Simulation summary

formula	symmetry	method	compression modulus [GPa]
GeO$_{8}$Zr$_{3}$	P-43m	rigid-ion Morse (force field)	256
Ca$_{2}$Te$_{3}$Zn	P-3m1	DFT (LDA)	52
In4AlP4As	I-4m2	GFN1-xTB (tight binding)	66
BCuLaN	P4/nmm	DFT-r2SCAN	137
ordered ThSi$_{0.75}$Ge$_{0.25}$Se	C2/m	MACE-MPA-0 (machine-learned potential)	89
Ge$_{2}$Ta$_{3}$Zr	Fmm2	PET-OMat-S (machine-learned potential)	175
Mo$_{2}$Si$_{8}$TiW	P4/mmm	DFT-HSE06	209
AuNb$_{2}$Ti$_{3}$	P4/mmm	PET-MAD-S 1.6 (machine-learned potential)	126
CuIn$_{2}$Ti$_{2}$Zr	I4/mmm	DFT-PBEsol	114
Al$_{4}$Co$_{5}$Mo$_{2}$Ni	I4/mmm	DFT-PBEsol	218
BeHg$_{4}$Se$_{5}$TeZn	Cm	SevenNet-0 (machine-learned potential)	45
ordered YNi$_{2}$GeSb$_{0.5}$As$_{0.5}$	Amm2	PET-OMat-S (machine-learned potential)	108
Cu$_{3}$GeMg$_{3}$	R-3m	DFT-PBEsol	72
HfMgTi$_{2}$	P4/mmm	DFT-PBEsol	93
Ga$_{3}$PtSc$_{3}$Si$_{2}$	P-62m	DFT-PBEsol	118
SnVZr	I4/mmm	DFT-PBEsol	134
AsRhTe	Pmn2$_{1}$	DFT-PBEsol	131
GaIr$_{3}$La$_{2}$	R-3m	PET-OMat-S (machine-learned potential)	141
HgLi$_{2}$Se$_{4}$Si	I-4	DFT-PBEsol	35
ordered Ca$_{2}$SeBr$_{0.5}$Cl$_{1.5}$	Cm	PET-OMAD-S+D3(BJ) (machine-learned potential)	30
Cs$_{2}$Te$_{5}$	C2/m	PET-OMAD-S (machine-learned potential)	17
Pt$_{4}$SnZr	F-43m	MACE-MPA-0 (machine-learned potential)	182
Co$_{2}$NiSn$_{3}$	C2/m	DFT-PBEsol	106
Sr4SeTe3	Cmmm	DFT (LDA)	42
CrRh$_{5}$	Cmmm	PET-OMat-S (machine-learned potential)	215
CaCoCu2	R3m	DFT-PBEsol	72
BeLi$_{2}$S$_{2}$	Ibam	PET-OMAD-S (machine-learned potential)	46
K4CdBi2	R-3m	PET-OMat-S (machine-learned potential)	10
ordered Sr$_{2}$Cd$_{0.5}$Hg$_{0.5}$PAs	Pm	DFT-PBEsol	36
Pb4Mg2S3Se3	C2/m	MACE-MPA-0 (machine-learned potential)	48
ordered KSnTe$_{0.5}$Se$_{2.5}$	P1	MACE-MPA-0 (machine-learned potential)	15
Be4CdS5	I-4m2	PET-OMAD-S (machine-learned potential)	85